With r²SCAN, we obtain for SrCaPb2S4 in P4/nmm an effective mass of electrons of 0.31 m₀.